Computed values

With transition-state theory on optB88-vdW//r2SCAN+rVV10, we obtain for the reaction O-[C4H12NSi]* + MoO2Cl2 → O-MoO2Cl* + [C4H12NSi]Cl at a full inhibitor layer of bis(dimethylamino)dimethylsilane (bound by SiMe2(NMe2)2 + H* → SiC4H12N* + C2H7N; 1.7 per nm²), less one molecule per cell, on a-HfO2 with a surface OH coverage of 6.7 per nm² (1.19 nm² supercell, gas pressure 10 Pa) (remark: not checked against measurements; one patch of a glass that a learned potential made; with estimated vibrations) a log10(r_net / s⁻¹) per site at 250 °C, competing reactions neglected of -6.0, a log10(r_net / s⁻¹) per site at 400 °C, competing reactions neglected of -4.5 and a log10(r_net / s⁻¹) per site at 550 °C, competing reactions neglected of -3.8.